r²SCAN predicts that ScNi₂B₂ (No. 15) has a mean distance between the scandium site and the 18 closest atoms of 2.862 Å.